Calculated properties

Q: What does r²SCAN give for CoNb3S6 in P6_322, hexagonal?
A: The DOS at EF is 0.37 per eV per atom.

Q: What does r²SCAN give for Ba2SrAg2 in P4/mbm, tetragonal?
A: The Ba 5d projected DOS at the Fermi level (states/eV per Ba atom) is 0.72, the Sr 4d projected DOS at the Fermi level (states/eV per Sr atom) is 0.73 and the Ag 4d projected DOS at the Fermi level (states/eV per Ag atom) is 0.022.

Q: What does r2SCAN+U give for CaVMoO6 in Cc, monoclinic?
A: The absolute value of eQV_zz/h at the vanadium nucleus is 6.71 MHz, the highest V NQR frequency is 1.43 MHz, the molybdenum electric field gradient (Vzz) is 12.6 ×10²¹ V/m², the molybdenum electric field gradient (EFG) asymmetry parameter is 0.54, the absolute value of eQV_zz/h at the molybdenum nucleus is 6.68 MHz and the highest Mo NQR frequency is 1.91 MHz.

Q: What does r²SCAN give for LaCdTl in P6_3/mmc, hexagonal?
A: The absorption cross section per unit volume of a small sphere in water from 400 to 700 nm is 18 μm²/μm³ and the absorption cross section per unit volume of a small sphere in water from 700 to 1350 nm is 5.3 μm²/μm³.

Task: estimate the r²SCAN result for Sc2Mn3Ni in P6_3/mmc, hexagonal.
Answer: worst-axis ρ0λ 19.6 ×10⁻¹⁶ Ω m² and spin polarization of the current 23 %

Q: What does r²SCAN give for AsAtO5 in Cc, monoclinic?
A: The As–O nearest-neighbor distance is 1.68 Å and the At–O nearest-neighbor distance is 1.88 Å.

Q: What does r²SCAN give for YPd4In8 in I4/mmm?
A: The mean atoms-in-molecules (AIM) charge on Y is 1.60 e, the mean atoms-in-molecules (AIM) charge on Pd is -0.71 e and the mean atoms-in-molecules (AIM) charge on In is 0.15 e.

Q: What does r²SCAN give for CaMgGe in Pnma?
A: The mh* (∥ a) is 0.15 mₑ, the effective mass of holes in the c direction is 0.52 mₑ and the hole effective mass along [010] is 0.90 mₑ.